Calculated properties

hydroxylated α-Al2O3(0001), with 15.3 bridging OH per nm², reaction O-H* + Cu(hfac)2 → O-Cu(hfac)* + Hhfac (first ligand exchange), 1.37 nm² cell by ωB97M-V//r²SCAN+rVV10 (remark: r2SCAN+rVV10 missed its lab check on barriers) => overall barrier height, largest energy difference between any state and a later, higher one, counting desorption 2.38 eV
near-surface diffusion of atomic N into the Mo(111) slab, the most weakly bound atom of an adsorbed layer of 9.7 N atoms/nm² (5 per cell), with the others left on the surface, from its most stable site on the surface to that up to 2.15 Å deep by rev-vdW-DF2 (remark: not checked against measurements; the layer reconstructs the surface, and other reconstructions may be lower; a whole plane shifted sideways, so it may depend on the slab's size; the saddle leads to a state with another adatom moved) => overall ΔE‡ (no ZPE correction) 2.04 eV